r2SCAN predicts that the (11-20) surface of BaZn2Al (space group R3m) (8.7 Å film) has a mean nearest-neighbor separation of 2.768 Å, a film thickness (nucleus to nucleus) of 7.512 Å and a shortest interatomic distance of 2.513 Å.
PBEsol gives La substituting for Y in YHfCo4 (space group F-43m) (1 in 4) (remark: doubtful: two programs disagree under PBEsol) an electronic density of states near the Fermi level (within about 0.4 eV) of 1.258 states/eV per atom, a net spin magnetisation per cell of 11.01 μB and a largest single-site spin moment (m_max) of 0.859 μB.
TM gives the (100) surface of SrSeO3 (space group Pnma) (6.2 Å film) (remark: doubtful: it includes the strain energy of another functional's geometry) a surface energy of 0.38 J/m2.
HSEsol predicts that the (110) surface of GaSn2Sb (space group I-42d) (4.5 Å film) (remark: doubtful: it includes the strain energy of another functional's geometry) has a surface energy of 0.64 J/m2.